Computed values

Within r2SCAN meta-GGA, trigonal AgMgRhCl6 [P-31c, No. 163] is found to have a hole effective mass in the ab plane of 3.9 m_e and a m_h* along c of 2.1 m_e.
orthorhombic Na3PaO4 [Cmmm, No. 65] was studied in r2SCAN meta-GGA, where its hole effective mass along the b axis equals 1.5 m_e, its m_h* along c equals 4.4 m_e and its m*_h,a equals 5.1 m_e.